Relaxed structures from a DFT study of one F atom on free-standing monolayer h-BN with a 21.8° tilt boundary of pentagons and heptagons, with N-N bonds; the relaxed defect's two sides differ

They can include metastable forms, forms that only their symmetry keeps from distorting, and reference structures, such as a clean host or a free molecule. Many lattices were held, and may come from another functional. Learned potentials proposed many of the starting structures, and made any amorphous part.

A sheet (48 B, 1 F and 48 N atoms, net moment 1 μB), relaxed in r2SCAN+rVV10:
97
Lattice="13.2472 0 0 0 19.3295 0 0 0 14" pbc="T T F"
N 9.544 19.318 5.739
N 2.919 19.323 5.803
B 10.384 1.102 5.937
B 3.781 18.209 5.927
N 5.158 0.706 5.995
B 3.779 1.094 5.966
B 10.402 18.224 6.01
N 5.162 18.604 5.967
N 11.78 0.689 6.09
N 11.802 18.667 6.124
B 8.15 19.323 6.07
N 7.587 1.355 6.242
B 6.171 1.672 6.249
N 9.92 2.38 6.216
N 3.293 16.925 6.196
B 1.543 19.298 6.185
N 3.293 2.378 6.261
B 6.174 17.644 6.256
N 7.588 17.975 6.291
N 0.963 1.344 6.362
B 12.823 1.677 6.373
B 1.875 2.505 6.449
B 8.485 2.514 6.36
N 9.936 16.98 6.4
N 0.989 17.985 6.424
N 5.682 3.046 6.478
B 4.268 3.388 6.54
B 4.267 15.926 6.514
N 5.686 16.272 6.478
B 1.868 16.822 6.456
B 8.499 16.826 6.474
N 12.309 3.032 6.564
B 10.896 3.384 6.558
N 8.025 3.843 6.669
B 6.61 4.119 6.734
N 1.403 3.833 6.757
B 13.243 4.113 6.82
B 6.617 15.208 6.773
N 1.407 15.5 6.82
N 8.031 15.496 6.763
B 10.924 15.973 6.766
N 12.307 16.325 6.824
N 3.79 4.699 6.891
N 10.416 4.693 6.886
B 8.977 4.906 6.934
N 3.792 14.62 6.889
B 12.824 17.772 6.926
B 2.357 4.904 6.984
N 6.146 5.458 7.041
B 2.354 14.427 7.007
B 8.986 14.432 7.033
N 10.418 14.646 7.018
B 13.236 15.245 6.953
N 12.771 5.45 7.106
B 4.74 5.769 7.122
B 11.366 5.764 7.148
B 4.742 13.556 7.131
N 6.15 13.866 7.069
B 11.371 13.574 7.242
N 12.773 13.881 7.186
N 1.878 6.21 7.341
N 8.502 6.212 7.289
B 7.079 6.514 7.33
B 0.458 6.511 7.388
N 4.278 7.106 7.428
N 10.903 7.103 7.437
N 4.28 12.215 7.436
B 0.459 12.819 7.422
B 7.082 12.814 7.37
N 1.881 13.113 7.361
N 8.503 13.116 7.356
N 10.904 12.222 7.497
B 2.853 7.239 7.611
B 9.474 7.238 7.587
N 6.597 7.865 7.625
B 5.188 8.254 7.603
B 11.812 8.252 7.633
B 5.189 11.072 7.612
B 2.853 12.085 7.618
B 9.476 12.087 7.639
N 13.221 7.863 7.676
N 4.642 9.659 7.742
B 11.814 11.075 7.657
N 6.598 11.456 7.651
N 13.223 11.456 7.69
N 11.264 9.658 7.768
N 2.371 8.482 8.046
N 8.988 8.48 8.021
B 0.972 8.83 7.99
B 7.59 8.829 7.952
B 3.203 9.66 7.981
B 9.822 9.659 7.982
B 0.973 10.49 7.993
B 7.59 10.489 7.967
N 2.373 10.835 8.048
N 8.988 10.833 8.044
F 12.683 18.262 8.261

A sheet (48 B, 1 F and 48 N atoms, net moment 1 μB), relaxed in r2SCAN+rVV10:
97
Lattice="13.2472 0 0 0 19.3295 0 0 0 14" pbc="T T F"
N 2.916 -0.001 5.883
N 9.552 -0.002 5.904
B 3.765 1.092 6.028
B 3.765 18.236 6.04
N 5.167 0.702 6.074
B 10.407 1.105 6.063
B 10.407 18.222 6.07
N 5.167 18.626 6.081
B 8.154 -0.001 6.173
N 11.794 0.694 6.158
N 11.795 18.634 6.163
N 7.589 1.36 6.332
B 6.179 1.684 6.323
B 12.83 1.706 6.345
N 3.298 2.39 6.29
N 9.924 2.389 6.293
N 3.298 16.94 6.314
N 9.925 16.94 6.308
B 6.179 17.645 6.336
N 7.589 17.969 6.341
N 0.955 1.405 6.355
B 1.866 2.538 6.43
B 8.495 2.524 6.435
B 12.83 17.624 6.36
N 0.955 17.926 6.37
N 5.686 3.055 6.527
N 12.304 3.077 6.506
N 5.686 16.276 6.55
N 12.304 16.254 6.529
B 1.866 16.793 6.453
B 8.495 16.806 6.45
B 1.609 0.002 6.617
B 4.268 3.399 6.563
B 10.901 3.415 6.557
B 4.268 15.932 6.59
B 10.901 15.915 6.577
N 1.402 3.884 6.681
N 8.027 3.855 6.719
N 1.402 15.448 6.71
N 8.027 15.475 6.742
B 6.613 4.131 6.78
B 13.24 4.152 6.75
B 6.613 15.2 6.804
B 13.24 15.18 6.777
N 3.792 4.721 6.883
N 10.414 4.724 6.884
B 2.356 4.936 6.944
N 3.792 14.611 6.912
N 10.414 14.606 6.907
B 8.978 4.925 6.965
B 2.356 14.396 6.973
B 8.978 14.406 6.989
N 6.147 5.471 7.08
N 12.768 5.488 7.059
B 4.741 5.783 7.139
B 11.365 5.792 7.135
N 12.768 13.843 7.086
N 6.147 13.86 7.105
B 4.74 13.548 7.166
B 11.365 13.539 7.158
N 1.878 6.239 7.318
N 8.5 6.228 7.333
N 1.878 13.092 7.345
B 0.457 6.535 7.368
B 7.079 6.524 7.381
B 0.457 12.795 7.392
B 7.079 12.806 7.403
N 8.501 13.103 7.357
N 4.278 7.12 7.454
N 10.9 7.123 7.457
N 4.278 12.21 7.476
N 10.9 12.207 7.476
B 2.852 7.253 7.63
B 9.473 7.25 7.634
N 6.597 7.874 7.691
N 13.221 7.88 7.694
B 5.187 8.26 7.655
B 11.811 8.262 7.659
B 5.187 11.069 7.667
B 11.811 11.066 7.67
N 13.22 11.448 7.709
N 6.597 11.455 7.705
B 2.851 12.076 7.652
B 9.473 12.079 7.653
N 4.639 9.664 7.804
N 11.26 9.664 7.807
F 1.855 0.01 8.045
B 0.97 8.834 8.043
B 7.59 8.833 8.031
B 3.2 9.663 8.049
B 9.82 9.663 8.043
B 7.59 10.493 8.038
N 2.37 8.485 8.104
N 8.989 8.485 8.096
B 0.97 10.492 8.051
N 2.37 10.841 8.117
N 8.989 10.841 8.107

A sheet (48 B, 1 F and 48 N atoms, net moment 1 μB), relaxed in r2SCAN+rVV10:
97
Lattice="13.2472 0 0 0 19.3295 0 0 0 14" pbc="T T F"
N 2.919 19.312 5.466
N 5.162 0.704 5.635
B 3.789 1.092 5.558
B 3.795 18.209 5.61
N 3.292 2.389 5.737
N 5.17 18.604 5.663
B 1.538 19.318 5.8
N 0.957 1.351 5.92
B 6.18 1.674 5.866
B 1.873 2.523 5.906
N 3.297 16.927 5.858
N 7.581 1.361 6.033
N 9.913 2.351 5.959
B 8.48 2.517 6.017
N 5.681 3.063 5.958
B 4.271 3.409 5.975
B 10.887 3.393 6.043
B 6.19 17.659 6.008
N 0.961 17.974 6.027
B 12.813 1.679 6.06
N 12.307 3.046 6.055
N 1.401 3.862 6.136
N 8.021 3.878 6.089
B 4.281 15.92 6.134
N 5.689 16.273 6.132
B 1.878 16.801 6.052
B 6.609 4.149 6.153
B 13.241 4.143 6.197
N 10.415 4.737 6.208
N 7.575 17.995 6.247
B 8.158 0.02 6.344
N 11.771 0.676 6.284
B 10.35 1.082 6.346
N 3.789 4.731 6.266
B 2.358 4.935 6.347
B 8.976 4.946 6.287
B 6.626 15.195 6.346
N 1.407 15.475 6.344
N 8.034 15.478 6.34
B 12.83 17.667 6.322
N 6.143 5.493 6.423
N 12.771 5.489 6.429
N 3.796 14.6 6.437
N 12.317 16.314 6.434
B 8.51 16.849 6.362
B 4.74 5.797 6.51
B 11.365 5.801 6.468
B 2.364 14.399 6.531
B 8.984 14.407 6.536
N 10.421 14.617 6.501
B 13.244 15.208 6.476
B 10.878 15.982 6.476
N 9.916 17.016 6.518
N 11.808 18.689 6.542
N 8.501 6.252 6.639
N 6.152 13.842 6.585
N 1.877 6.238 6.703
B 0.458 6.537 6.747
B 7.08 6.541 6.721
B 4.749 13.534 6.66
B 11.368 13.545 6.693
N 12.776 13.855 6.668
N 9.512 0.07 6.774
N 4.277 7.124 6.846
N 10.903 7.13 6.793
N 8.506 13.08 6.814
N 10.907 12.195 6.936
B 0.462 12.794 6.915
B 7.086 12.786 6.863
N 1.884 13.09 6.871
B 2.852 7.25 7.028
B 9.476 7.258 6.974
B 11.814 8.261 7.04
N 4.282 12.196 6.96
N 6.598 7.877 7.076
N 13.222 7.876 7.082
B 5.188 8.259 7.064
B 5.192 11.055 7.128
B 11.816 11.057 7.118
B 2.858 12.065 7.146
B 9.479 12.061 7.105
B 10.392 18.257 7.139
N 4.639 9.652 7.248
N 11.265 9.653 7.224
N 6.601 11.434 7.16
N 13.226 11.437 7.18
B 7.596 8.82 7.447
N 2.368 8.469 7.525
N 8.996 8.468 7.495
B 0.97 8.82 7.462
B 3.201 9.648 7.497
B 9.826 9.648 7.467
B 0.972 10.476 7.508
B 7.597 10.476 7.489
N 2.372 10.823 7.591
N 8.997 10.821 7.557
F 10.627 18.133 8.534

A sheet (48 B, 1 F and 48 N atoms, net moment 1 μB), relaxed in r2SCAN+rVV10:
97
Lattice="13.2472 0 0 0 19.3295 0 0 0 14" pbc="T T F"
F 10.614 17.821 5.02
B 10.392 18.142 6.377
N 9.525 0.015 6.594
N 2.922 0.005 6.774
B 3.788 1.113 6.921
B 3.792 18.225 6.908
N 11.802 18.645 6.927
B 8.168 -0.002 7.009
N 5.16 0.721 6.96
B 10.353 1.055 6.995
N 5.16 18.62 6.956
N 11.769 0.648 7.109
B 1.542 19.327 7.087
N 3.291 2.393 7.201
N 3.303 16.939 7.167
N 9.923 16.983 7.176
B 12.823 17.641 7.241
B 6.187 17.66 7.217
N 7.588 17.982 7.215
N 0.958 1.345 7.299
N 7.584 1.346 7.299
B 6.179 1.673 7.258
B 1.887 16.807 7.346
N 0.971 17.973 7.26
B 12.806 1.653 7.379
N 9.915 2.318 7.417
B 1.874 2.514 7.396
N 5.69 16.288 7.449
B 8.519 16.844 7.372
B 8.483 2.485 7.482
N 5.681 3.048 7.483
B 4.271 3.396 7.51
B 4.283 15.937 7.474
B 10.874 15.986 7.512
N 12.314 16.301 7.457
N 12.305 2.999 7.635
B 10.884 3.336 7.691
N 1.4 3.831 7.73
B 13.24 15.22 7.722
N 1.407 15.488 7.652
N 8.036 15.521 7.739
N 8.022 3.824 7.763
B 6.611 4.114 7.769
B 13.237 4.095 7.839
N 3.797 14.628 7.822
B 6.628 15.232 7.752
N 3.788 4.706 7.86
B 2.363 14.421 7.894
N 10.419 14.67 7.91
N 10.413 4.663 7.985
B 2.355 4.907 7.951
B 8.974 4.885 8.016
N 6.154 13.887 8.044
N 12.773 13.887 8.034
B 8.984 14.457 7.98
N 12.768 5.435 8.12
N 6.145 5.458 8.052
B 4.74 5.773 8.103
B 4.751 13.567 8.081
B 11.363 13.592 8.122
B 11.362 5.746 8.185
N 1.881 13.116 8.249
N 1.875 6.213 8.303
N 8.5 6.206 8.324
B 7.079 6.514 8.34
B 0.458 12.824 8.302
B 7.086 12.833 8.336
N 8.506 13.138 8.314
B 0.455 6.508 8.36
N 4.277 7.114 8.394
N 10.902 7.098 8.434
N 4.284 12.225 8.373
N 10.905 12.241 8.407
B 2.855 12.091 8.531
B 2.851 7.246 8.563
B 9.473 7.239 8.584
N 6.597 7.873 8.608
N 13.219 7.867 8.621
B 5.189 8.261 8.569
B 11.81 8.255 8.587
B 5.193 11.083 8.562
B 11.811 11.088 8.568
N 6.6 11.472 8.607
N 13.222 11.469 8.59
B 9.477 12.106 8.571
N 4.643 9.67 8.692
N 11.265 9.67 8.696
B 0.968 8.841 8.915
B 7.592 8.843 8.911
B 3.201 9.671 8.913
B 9.824 9.673 8.916
B 0.969 10.502 8.901
B 7.594 10.504 8.911
N 2.367 8.495 8.98
N 8.99 8.496 8.975
N 2.369 10.846 8.961
N 8.993 10.849 8.973

A sheet (48 B, 1 F and 48 N atoms, net moment 1 μB), relaxed in r2SCAN+rVV10:
97
Lattice="13.2472 0 0 0 19.3295 0 0 0 14" pbc="T T F"
F 12.804 17.46 5.137
B 12.852 17.559 6.569
N 2.944 0.004 6.684
N 9.522 0.009 6.656
B 3.795 1.109 6.819
B 10.372 1.106 6.843
B 3.799 18.225 6.838
B 10.375 18.226 6.776
N 11.776 18.663 6.837
N 5.168 0.719 6.894
N 11.774 0.684 6.876
N 5.171 18.622 6.906
B 1.54 19.298 6.89
B 8.134 0.001 6.975
N 0.963 1.358 7.042
N 3.3 2.403 7.031
N 9.922 16.943 7.022
N 0.984 17.961 7.01
B 6.172 1.688 7.141
B 12.824 1.686 7.087
N 9.915 2.378 7.139
N 3.312 16.939 7.072
B 6.178 17.649 7.144
N 7.589 17.972 7.143
N 7.581 1.361 7.168
B 1.876 2.523 7.169
N 12.308 16.243 7.177
B 1.876 16.81 7.155
B 8.497 16.809 7.214
B 8.482 2.516 7.277
N 12.31 3.041 7.325
N 5.682 3.064 7.328
B 4.27 3.41 7.336
B 10.922 15.917 7.279
N 5.691 16.277 7.34
B 10.897 3.392 7.397
N 1.407 15.467 7.429
B 4.277 15.929 7.357
N 1.403 3.853 7.483
B 13.235 15.198 7.485
N 8.033 15.482 7.516
N 8.024 3.85 7.555
B 6.61 4.134 7.592
B 13.243 4.128 7.566
B 6.621 15.204 7.585
N 3.79 4.724 7.667
N 10.418 4.702 7.723
B 2.356 4.924 7.739
B 2.354 14.412 7.714
N 3.795 14.612 7.669
N 10.42 14.618 7.662
B 8.979 4.914 7.795
N 12.773 13.859 7.841
B 8.99 14.416 7.755
N 6.146 5.474 7.879
N 12.772 5.463 7.873
B 4.74 5.787 7.929
B 4.744 13.553 7.928
B 11.372 13.553 7.91
N 6.152 13.864 7.878
B 11.368 5.776 7.952
N 1.877 6.226 8.11
N 8.503 6.221 8.141
B 0.458 12.812 8.141
N 1.88 13.105 8.091
N 8.507 13.111 8.124
B 0.458 6.524 8.16
B 7.08 6.526 8.177
N 4.278 7.122 8.235
N 4.282 12.214 8.232
N 10.905 12.215 8.229
B 7.086 12.812 8.169
N 10.904 7.112 8.251
B 9.477 7.247 8.425
B 2.851 7.252 8.404
B 5.189 8.265 8.429
B 11.813 8.261 8.429
B 5.191 11.076 8.426
B 11.815 11.075 8.419
B 2.852 12.086 8.395
B 9.481 12.086 8.408
N 6.599 7.877 8.472
N 13.222 7.873 8.46
N 6.602 11.459 8.466
N 13.223 11.458 8.452
N 4.641 9.667 8.563
N 11.265 9.664 8.561
B 0.97 8.839 8.788
B 7.595 8.839 8.798
B 3.2 9.67 8.794
B 9.826 9.668 8.798
B 0.969 10.498 8.784
B 7.596 10.498 8.795
N 2.369 10.845 8.849
N 2.368 8.49 8.854
N 8.994 8.489 8.863
N 8.996 10.844 8.856

A sheet (48 B, 1 F and 48 N atoms, net moment 1 μB), relaxed in r2SCAN+rVV10:
97
Lattice="13.2472 0 0 0 19.3295 0 0 0 14" pbc="T T F"
F 0.893 -0.001 5.11
B 1.432 0 6.427
N 2.931 -0.001 6.439
N 9.537 -0.001 6.674
B 3.753 1.092 6.727
B 3.753 18.237 6.731
B 10.397 1.103 6.843
B 10.397 18.225 6.842
N 5.149 0.7 6.899
N 11.786 0.693 6.909
N 5.149 18.629 6.902
N 11.786 18.635 6.908
B 8.146 0 6.981
N 3.29 2.383 7.04
N 3.289 16.947 7.048
N 0.96 1.384 7.07
B 12.829 1.692 7.124
N 9.916 2.379 7.122
N 9.915 16.95 7.123
B 12.829 17.637 7.128
N 0.959 17.946 7.074
N 7.577 1.353 7.163
B 6.165 1.676 7.158
B 1.86 2.51 7.222
B 1.859 16.82 7.229
B 6.165 17.654 7.161
N 7.577 17.976 7.164
B 8.486 2.514 7.271
B 8.486 16.815 7.273
N 5.676 3.044 7.362
N 12.3 3.048 7.38
B 4.257 3.381 7.382
B 10.895 3.392 7.42
B 4.256 15.949 7.389
B 10.895 15.937 7.423
N 5.676 16.286 7.368
N 12.299 16.281 7.384
N 1.398 3.841 7.58
N 8.019 3.842 7.569
B 6.605 4.118 7.622
B 13.236 4.118 7.639
B 6.604 15.212 7.629
B 13.236 15.212 7.646
N 1.398 15.49 7.587
N 8.019 15.488 7.574
N 3.783 4.694 7.742
N 10.408 4.702 7.753
B 2.347 4.903 7.823
B 8.972 4.909 7.816
B 2.346 14.427 7.83
B 8.972 14.421 7.822
N 3.783 14.636 7.75
N 10.408 14.628 7.758
N 6.139 5.458 7.917
N 12.764 5.458 7.942
N 6.138 13.873 7.926
N 12.764 13.871 7.948
B 4.731 5.764 7.983
B 11.361 5.77 7.998
B 4.731 13.566 7.991
B 11.361 13.559 8.003
N 1.871 6.213 8.182
N 8.493 6.217 8.165
B 0.451 6.514 8.226
B 7.071 6.515 8.203
B 0.451 12.816 8.231
B 7.071 12.815 8.21
N 1.871 13.117 8.189
N 8.493 13.114 8.172
N 4.271 7.106 8.282
N 10.895 7.11 8.291
N 4.27 12.224 8.289
N 10.895 12.219 8.295
B 9.467 7.243 8.45
B 2.844 7.24 8.456
N 6.589 7.869 8.492
N 13.214 7.869 8.514
B 5.179 8.254 8.459
B 11.805 8.256 8.476
B 5.179 11.076 8.463
B 11.805 11.074 8.478
N 6.589 11.46 8.497
N 13.214 11.46 8.518
B 2.844 12.09 8.462
B 9.467 12.087 8.455
N 4.633 9.665 8.592
N 11.256 9.665 8.605
B 0.963 8.835 8.829
B 7.583 8.835 8.812
B 3.193 9.665 8.826
B 9.815 9.664 8.826
B 0.963 10.494 8.831
B 7.583 10.494 8.814
N 2.362 8.487 8.887
N 8.981 8.488 8.879
N 2.362 10.841 8.89
N 8.982 10.841 8.883

A sheet (48 B, 1 F and 48 N atoms, net moment 1 μB), relaxed in r2SCAN+rVV10:
97
Lattice="13.2472 0 0 0 19.3295 0 0 0 14" pbc="T T F"
N 9.55 0.002 5.759
B 10.411 1.107 5.903
B 10.411 18.224 5.892
B 8.154 0 6.046
N 11.799 0.698 5.998
N 11.799 18.633 5.992
N 9.925 2.396 6.104
N 9.925 16.933 6.081
N 7.588 1.364 6.21
B 12.832 1.71 6.206
B 8.497 16.796 6.234
B 12.832 17.619 6.191
N 7.588 17.965 6.197
N 0.957 1.401 6.327
B 8.497 2.532 6.257
N 12.306 3.088 6.295
B 10.902 3.427 6.339
B 10.902 15.901 6.314
N 12.306 16.24 6.274
B 6.183 17.642 6.336
N 0.958 17.927 6.311
N 5.159 0.695 6.429
B 6.183 1.686 6.354
N 3.295 2.385 6.428
B 1.86 2.537 6.389
N 5.69 3.066 6.448
N 1.401 15.421 6.429
B 4.273 15.912 6.45
N 5.689 16.261 6.418
B 1.86 16.79 6.362
N 3.295 16.942 6.392
N 5.158 18.632 6.418
B 4.273 3.415 6.482
N 1.401 3.906 6.456
N 8.031 3.87 6.52
B 13.239 4.174 6.506
B 13.239 15.155 6.483
N 8.031 15.457 6.49
B 3.761 1.081 6.573
B 6.62 4.152 6.601
N 10.416 4.742 6.645
N 3.795 4.759 6.64
N 3.795 14.568 6.61
N 10.416 14.585 6.616
B 6.62 15.175 6.57
B 3.761 18.244 6.555
B 8.983 4.942 6.743
B 2.356 4.965 6.693
B 2.356 14.363 6.667
B 8.983 14.385 6.713
N 12.769 5.515 6.791
N 6.152 13.828 6.823
N 12.769 13.814 6.771
N 2.929 19.326 6.792
N 6.152 5.499 6.855
B 4.746 5.815 6.895
B 11.366 5.811 6.888
B 4.746 13.513 6.868
B 11.366 13.517 6.864
B 1.441 19.325 6.886
N 1.879 6.271 7.05
N 1.879 13.059 7.03
N 8.506 6.244 7.117
B 0.458 6.558 7.11
B 0.458 12.772 7.093
B 7.085 12.784 7.138
N 8.505 13.084 7.088
B 7.086 6.544 7.165
N 4.281 7.145 7.214
N 10.901 7.136 7.231
N 4.281 12.185 7.196
N 10.901 12.193 7.212
B 2.853 7.274 7.393
B 9.478 7.262 7.429
B 5.193 8.273 7.441
B 11.813 8.272 7.435
B 5.193 11.058 7.429
B 11.813 11.059 7.426
B 2.853 12.058 7.378
B 9.478 12.069 7.407
N 6.602 7.888 7.489
N 13.223 7.895 7.463
N 6.603 11.443 7.472
N 13.223 11.437 7.454
N 4.64 9.666 7.595
N 11.26 9.666 7.591
B 0.971 8.839 7.839
B 3.202 9.667 7.846
B 9.825 9.667 7.849
B 0.971 10.495 7.834
B 7.596 10.496 7.842
N 2.371 8.489 7.907
N 8.996 8.488 7.919
B 7.597 8.838 7.851
N 2.372 10.846 7.899
N 8.996 10.847 7.906
F 0.977 19.317 8.241
